With rVV10, we obtain for a neutral Pd-on-Si antisite (next to 4 Ni, 4 Pd and 1 Pt) in PtPdNi2Si2 (P4mm) (24-atom cell) an average DOS within approximately ±0.4 eV of the Fermi level of 0.505 states/eV per atom.

Calculations on Ir5Co3 (Cmmm) with r²SCAN yield an average DOS within approximately ±0.4 eV of the Fermi level of 1.097 states/eV per atom, a spin polarization ratio near the Fermi energy of -16.49 % and a maximum atom-resolved spin moment of 1.994 Bohr magnetons.

With HSE06, we obtain for Zr3PdCu2Al3 (P-62m) an average DOS within approximately ±0.4 eV of the Fermi level of 0.413 states/eV per atom.

Calculations on a neutral nickel vacancy defect (Vac_Ni) (site 3 of 3) in Mn3FePt2Ni6 (Pmm2) (calculated in a cell of 24 atoms) with r²SCAN yield an average DOS within approximately ±0.4 eV of the Fermi level of 0.573 states/eV per atom, a spin polarization ratio near the Fermi energy of -36.37 %, a total spin magnetic moment of the cell of 38.36 Bohr magnetons and a maximum atom-resolved spin moment of 3.923 Bohr magnetons.

With GGA-PBEsol, we obtain for cadmium substituting for zinc (Cd_Zn) in MgAuZn2 (I4/mmm) (1/16 substitution) (remark: doubtful) an average DOS within approximately ±0.4 eV of the Fermi level of 0.242 states/eV per atom.

Calculations on a neutral oxygen vacancy defect (Vac_O) (next to 1 Bi, 1 Ir and 1 Sc) in Sc2IrBiO8 (Cmmm) (calculated in a cell of 24 atoms) with GGA-PBEsol (remark: not the ground state; doubtful: the moment doesn't fit the electron count, so bands are partly filled on this k-mesh) yield an average DOS within approximately ±0.4 eV of the Fermi level of 0.283 states/eV per atom, a spin polarization ratio near the Fermi energy of -16.80 %, a total spin magnetic moment of the cell of 3.679 Bohr magnetons and a maximum atom-resolved spin moment of 0.801 Bohr magnetons.

With LDA (VWN), we obtain for LaGe3 (R-3m) an average DOS within approximately ±0.4 eV of the Fermi level of 0.446 states/eV per atom.

Calculations on Ca6CuPd2Au3 (Cmmm) with SCAN yield an average DOS within approximately ±0.4 eV of the Fermi level of 0.488 states/eV per atom.

With GGA-PBEsol, we obtain for C substituting for N (site 2 of 8) in HfW3Mo4N8 (Pm) (1 in 16) an average DOS within approximately ±0.4 eV of the Fermi level of 0.387 states/eV per atom.

With BEEF-vdW, we obtain for neutral hydrogen in an interstitial position (H_i) in Nb6Mo5Mn (Immm) (calculated in a cell of 24 atoms) an average DOS within approximately ±0.4 eV of the Fermi level of 0.655 states/eV per atom.

With r²SCAN, we obtain for a neutral Mo-on-Zr antisite (site 2 of 2) in Hf2Zr2MoC5 (R3m) (30-atom cell) an average DOS within approximately ±0.4 eV of the Fermi level of 0.265 states/eV per atom.

With HSE06, we obtain for N substituting for C (site 2 of 4) in Ta2TiC3 (Pmmm) (8.33% N) an average DOS within approximately ±0.4 eV of the Fermi level of 0.236 states/eV per atom.

Calculations on Zn substituting for Pt (site 1 of 5) in Pt7Ag5 (Pmm2) (1 in 21) with GGA-PBEsol yield an average DOS within approximately ±0.4 eV of the Fermi level of 0.685 states/eV per atom.

With AM05, we obtain for Ta2Co6B (Fm-3m) an average DOS within approximately ±0.4 eV of the Fermi level of 0.620 states/eV per atom and a maximum atom-resolved spin moment of 0.000 Bohr magnetons.

Calculations on Ag substituting for Ni in TaNi (P63/mmc) (1 in 18) with HSE06 yield an average DOS within approximately ±0.4 eV of the Fermi level of 0.723 states/eV per atom.

Calculations on CuNi5Te8 (I-4m2) with r²SCAN yield an average DOS within approximately ±0.4 eV of the Fermi level of 0.601 states/eV per atom.

With r²SCAN, we obtain for a neutral Pt vacancy in PtAg5 (P4/mmm) (24-atom cell) an average DOS within approximately ±0.4 eV of the Fermi level of 0.323 states/eV per atom.

Calculations on neutral nitrogen in an interstitial position (N_i) in La2Ag3Cu2 (C2/m) (calculated in a cell of 28 atoms) with r²SCAN yield an average DOS within approximately ±0.4 eV of the Fermi level of 0.532 states/eV per atom.

Calculations on Ba2V5O9 (P4/mmm) with r²SCAN yield an average DOS within approximately ±0.4 eV of the Fermi level of 0.362 states/eV per atom.

With r²SCAN, we obtain for manganese substituting for nickel (Mn_Ni) (site 1 of 3) in Fe4PtNi3 (P4/mmm) (1/12 substitution) an average DOS within approximately ±0.4 eV of the Fermi level of 0.642 states/eV per atom, a spin polarization ratio near the Fermi energy of -56.73 %, a total spin magnetic moment of the cell of 59.44 Bohr magnetons and a maximum atom-resolved spin moment of 3.607 Bohr magnetons.

With GGA-PBEsol, we obtain for lead substituting for gallium (Pb_Ga) (12-fold site) in LaCu4Ga6 (P-6m2) (1/18 substitution) an average DOS within approximately ±0.4 eV of the Fermi level of 0.332 states/eV per atom.

With GGA-PBEsol, we obtain for neutral antisite rhodium on the copper sublattice (Rh_Cu) (site 3 of 3) in RhCu5 (Cmmm) (calculated in a cell of 36 atoms) an average DOS within approximately ±0.4 eV of the Fermi level of 0.649 states/eV per atom.

With SOGGA, we obtain for Nb3WCN3 (P3m1) an average DOS within approximately ±0.4 eV of the Fermi level of 0.182 states/eV per atom.

Calculations on Fe13Co2Pt (P4/mmm) with GGA-PBEsol yield an average DOS within approximately ±0.4 eV of the Fermi level of 0.787 states/eV per atom, a spin polarization ratio near the Fermi energy of -0.44 %, a G_Hill of 94.95 GPa, a Hill Young's modulus EH of 246.5 GPa, a C11 of 280.4 GPa and a C12 of 164.1 GPa.

With r²SCAN, we obtain for Ti5CrN6 (C2/m) (remark: not the ground state) an average DOS within approximately ±0.4 eV of the Fermi level of 0.387 states/eV per atom, a spin polarization ratio near the Fermi energy of 2.36 % and a maximum atom-resolved spin moment of 2.313 Bohr magnetons.

With GGA-PBEsol, we obtain for niobium substituting for titanium (Nb_Ti) in Ti6Rh7Al16 (Fm-3m) (1/6 substitution) an average DOS within approximately ±0.4 eV of the Fermi level of 0.461 states/eV per atom.

Calculations on CrAu6In (P4/mmm) with r2SCAN+rVV10 (remark: not the ground state) yield an average DOS within approximately ±0.4 eV of the Fermi level of 0.369 states/eV per atom, a spin polarization ratio near the Fermi energy of 6.20 % and a maximum atom-resolved spin moment of 3.976 Bohr magnetons.

With GGA-PBEsol, we obtain for copper substituting for zinc (Cu_Zn) (site 2 of 3) in Ba2Zn4In3Sn (C222) (1/12 substitution) an average DOS within approximately ±0.4 eV of the Fermi level of 0.443 states/eV per atom.

With LDA, we obtain for ScCu3Ga2 (P63/mmc) an average DOS within approximately ±0.4 eV of the Fermi level of 0.363 states/eV per atom.

Calculations on a neutral H interstitial in Zr6AuBi2 (P31m) (27-atom cell) with HSE06 yield an average DOS within approximately ±0.4 eV of the Fermi level of 0.490 states/eV per atom.

Calculations on SrRh2SiGe (I4mm) with LDA yield an average DOS within approximately ±0.4 eV of the Fermi level of 0.363 states/eV per atom.

With r2SCAN+SOC, we obtain for Pb substituting for Ta in TiTaV2Ge2 (P4mm) (1 in 4) an average DOS within approximately ±0.4 eV of the Fermi level of 0.590 states/eV per atom.